crystal & symmetry & case & theory & remark & result \\
\hline
Sc3Al3WO12 & R3 & neutral Al vacancy, 38-atom cell, from the pure elements & HSE06 & doubtful: it includes the strain energy of another functional's geometry & energy of formation 9.99 eV \\
MnBiS2Cl & Pnma, #62 & S_Bi (q = 0), simulation box of 40 atoms & PBEsol+DMFT & not the ground state & largest long-lived d-shell local moment in the paramagnetic state 4.826 Bohr magnetons; largest instantaneous d-shell moment m_inst 4.844 Bohr magnetons \\
ZrNiSi2 & Cmcm, #63 & Al_Ni, 1 out of 8 & HSE06 & - & substitution energy E_sub 3.61 eV \\
La2AuZnSi2 & P-6m2, #187 & (11-20) face, 10.6 Å slab & PBEsol & - & work function Φ 3.71 eV \\
SnSiGe2 & Imm2, #44 & (010) face, hydrogen-terminated film, 13.6 Å thick & LDA & - & work function Φ 4.32 eV \\
ScTeI & Pmmn & sheet, 1 layer & r2SCAN+D3(BJ) & doubtful & me* 2.17 m₀ \\
Ba3InS4Cl & I4/mcm, #140 & Li_i (q = 0), simulation box of 36 atoms & EV93 & - & total spin moment per cell 0.999 Bohr magnetons; highest spin magnetic moment among all atomic sites 0.213 Bohr magnetons \\
Ca6Ge2O & P2_1/c, #14 & S_O, 1 out of 4 & PBE0-1/3 & - & calculated largest gap near EF 1.653 eV; calculated energy of the lowest unoccupied state relative to the highest occupied state 1.653 eV \\
scheelite-type cesium pertechnetate & - & (001) face, 13.9 Å slab & PBEsol & - & valence band maximum below the vacuum level 7.40 eV \\
Zr2Rh3Si & R-3m, #166 & Sn_Si, 1 out of 4 & r2SCAN-L & - & density of states within about 0.4 eV of the Fermi energy 0.701 states/eV per atom \\
SiN2 & Pa-3, #205 & Au_Si, 1 out of 8 & LAK & - & total spin moment per cell 1 Bohr magnetons; highest spin magnetic moment among all atomic sites 0.371 Bohr magnetons \\
SrNiTeO6 & P312, #149 & (11-20) face, 10.0 Å slab & HSE06 & doubtful: the cells may be in different spin or electronic states, so their differences needn't come from the stated change & calculated bandgap energy 2.07 eV \\